Calculations on 4H-SiC(0001), with one H on each top Si atom, after replacing 12.2 H per nm² by Br (0.98 nm² cell) with r2SCAN+rVV10 (remark: a rebuilt layer, which a real surface needn't reach; on the hexagonally stacked one of this polytype's two terraces; this method missed its lab check on level shifts) yield a highest occupied state of the slab's upper half relative to the vacuum level of -4.15 eV and an E_CBM − E_vac for the slab's top half of -3.98 eV.

With r2SCAN+rVV10, we obtain for α-quartz SiO2(0001) with 9.7 geminal silanols per nm², after replacing 9.7 OH per nm² by Cl (1.44 nm² cell) (remark: a rebuilt layer, which a real surface needn't reach) a highest occupied state of the slab's upper half relative to the vacuum level of -8.35 eV and an E_CBM − E_vac for the slab's top half of -1.58 eV.